{"formula": "Co in hcp Ru at the symmetric tilt grain boundary with boundary plane (10-12) and rotation axis [1-210]", "case": "on a Ru site at a distance of 2.9 Å from the grain boundary plane, 1 solute atom per 0.69 nm² of boundary", "xc": "r2SCAN", "remark": "this method missed its lab check", "energy of the segregated solute minus that of the solute on a substitutional site in bulk Ru [eV]": -0.11}
{"formula": "Co at the Ru(0001)/TiN(111) coincidence interface with N-terminated TiN", "case": "substituting for Ru 0.8 Å from the interface plane, one solute atom per 1.01 nm², matched at 16:13 surface cells, rotated by 13.9°, TiN strained by 0.3% and 0.3%", "xc": "r2SCAN", "remark": "not checked against measurements; an idealized interface, with no sites tried inside the TiN", "energy of the segregated solute minus that of the solute on a substitutional site in bulk Ru [eV]": -0.58}